{"formula": "orthorhombic Hg6CdSeTe6", "sg": "Imm2", "case": "neutral Cd-on-Te antisite (Cd_Te) (site 1 of 3), periodic cell with 28 atoms", "xc": "PBEsol", "remark": "doubtful: the k-points may have missed a band edge, or a crossing of bands", "computed E_gap (HOMO-LUMO) [eV]": 0.172}
{"formula": "trigonal Fr3TeSe", "sg": "P3", "case": "Sb at the Se position (Sb_Se), 1 out of 6", "xc": "SCAN0", "computed E_gap (HOMO-LUMO) [eV]": 1.714, "total magnetic moment per cell [μ_B]": 1, "highest spin moment of any atom [μ_B]": 0.457}